Simulation summary

According to r²SCAN, monoclinic ordered Mg0.5Cd0.5ZnSiO4 (No. 6) has a directionally averaged hole effective mass (harmonic mean) of 1.858 m_0 and a CdZnSiO4–MgZnSiO4 mixing energy (P2/m endmembers as reference) of 9.474 meV per atom. According to r²SCAN+rVV10, a 2D form of rhombohedral TiCl2 (No. 160) (3L) has a directionally averaged hole effective mass (harmonic mean) of 0.599 m_0. At the HSE06 level, monoclinic Ge8Sn4SeSTe10 (No. 8) (remark: doubtful: the cells may differ in a second way, such as a distortion that only some of them made, so their differences needn't come from the stated change) shows a directionally averaged hole effective mass (harmonic mean) of 0.722 m_0. At the HSE06 level, orthorhombic Zr3Mn3Ir3SiGe2 (No. 44) shows a directionally averaged hole effective mass (harmonic mean) of 0.310 m_0 and a ZrMnIrGe–ZrMnIrSi mixing energy (F-43m endmembers as reference) of -0.239 meV per atom.